Calculated properties

[r2SCAN+rVV10] C10H13NO (P1): electron effective mass mn* (density of states) = 3.6 m0, conduction-band effective DOS at 300 K = 1.7e+20 cm^-3, ΔE to next CB = 0.09 eV, effective mass of a hole (m*h) = 7.6 m0, hole density-of-states effective mass = 6.5 m0, Nv at 300 K = 4.1e+20 cm^-3
[r2SCAN+rVV10] Sn3WO6 (C2/c): hole density-of-states effective mass = 7.8 m0, Nv at 300 K = 5.4e+20 cm^-3, energy offset between the first and second valence bands = 0.00 eV
[r2SCAN+rVV10] Pt2InTe3 (P-3m1): Fermi-level density of states = 0.26 per eV per atom
[DFT-r2SCAN] Ti8FeNi3 (P4/mmm): CIELAB lightness L* = 81, color coordinate a* = -3, yellowness (b*) = 5, chroma in the CIE L*a*b* colour space = 6